Simulation summary

Compound; Symmetry; System; Theory; Result
ordered Cd0.5Zn0.5S0.75Te0.25; P3m1, #156; -; Stillinger-Weber (force field); "shear modulus (Hill average) 34.62 GPa; Young's modulus (Hill average) 91.01 GPa; elastic constant C11 142.7 GPa; elastic constant C12 65.64 GPa; elastic constant C13 50.94 GPa; elastic constant C33 120.3 GPa"
FeNbS4; P-6m2, #187; neutral hydrogen interstitial defect, simulation box of 24 atoms; rVV10; largest shift of a host atom 0.140 Å
ordered In0.6Ga0.4P0.6Sb0.4; Cm, #8; neutral indium on the gallium site (site 1 of 2), 30-atom host supercell, chemical potentials taken from the elemental phases; PBE; formation energy -0.01 eV
Ge2Hf3SiN8; Pm; -; PBEsol; "mean distance from Si to its 4 nearest neighbours 1.804 Å; mean distance from Hf to its 4 nearest neighbours 2.025 Å"
AlAsGa2P2; P3m1, #156; neutral gallium self-interstitial, simulation box of 24 atoms; PBE; largest shift of a host atom 0.231 Å
ordered Sc0.75In0.25N; R-3m, #166; oxygen atom occupying a nitrogen lattice site (next to 3 In and 3 Sc), 1 out of 16; PBEsol; "lattice constant a 3.195 Å; lattice constant c 31.13 Å; mean distance from the doped site to its 6 nearest neighbours 2.311 Å; change in volume per atom -0.144 %"
AgCuIn4; I422, #97; (100) face, 10.3 Å slab; vdW-DF2; work function 3.89 eV
θ-alumina; -; (100) face, 11.6 Å slab; HSE06; ionization energy 8.22 eV